Simulation summary

ZnPd2In (space group Fm-3m) by PBEsol → density of states within about 0.2 eV of the Fermi level 0.368 states/eV per atom, mean Fermi velocity 9.652 10⁵ m/s
tetragonal Ni2AuZn3 (space group P4/mmm, tetragonal), on the lattice of Ni2AuCu3 by OFR2 (remark: doubtful) → density of states within about 0.2 eV of the Fermi level 0.419 states/eV per atom
RuLiZn2 (space group Fm-3m) by r²SCAN+SOC → density of states within about 0.2 eV of the Fermi level 0.444 states/eV per atom
tetragonal La3AuGa2 (space group P4/mmm, tetragonal), -0.75% biaxial strain in the (001) plane by optPBE-vdW → density of states within about 0.2 eV of the Fermi level 0.975 states/eV per atom, energy relative to the unstrained cell 0.489 meV/atom, mean in-plane stress, positive in tension -0.193 GPa
tetragonal Ag4IrCu (space group I422, tetragonal) by r2SCAN → density of states within about 0.2 eV of the Fermi level 0.439 states/eV per atom, Drude plasma energy (mean over directions) 3.659 eV, Drude plasma energy (in the basal plane) 3.584 eV, Drude plasma energy (along c) 3.805 eV, resistivity times mean free path, ρλ (mean over directions) 19.55 10⁻¹⁶ Ω m², resistivity times mean free path, ρλ (in the basal plane) 19.81 10⁻¹⁶ Ω m²
tetragonal Ca2MgY (space group P4mm, tetragonal) by TPSS → density of states within about 0.2 eV of the Fermi level 1.433 states/eV per atom, mean Fermi velocity 2.031 10⁵ m/s
trigonal GaBNSb (space group P3m1, trigonal), +3.6% biaxial strain in the (0001) plane, other dimensions held by r2SCAN → density of states within about 0.2 eV of the Fermi level 0.131 states/eV per atom, Drude plasma energy (mean over directions) 2.649 eV, Drude plasma energy (in the basal plane) 2.987 eV, Drude plasma energy (along c) 1.792 eV, resistivity times mean free path, ρλ (mean over directions) 40.77 10⁻¹⁶ Ω m², resistivity times mean free path, ρλ (in the basal plane) 32.40 10⁻¹⁶ Ω m²
rhombohedral Ti2SnN (space group R-3m, rhombohedral), on the lattice of Ti2GeN by LDA → density of states within about 0.2 eV of the Fermi level 0.728 states/eV per atom, mean Fermi velocity 3.711 10⁵ m/s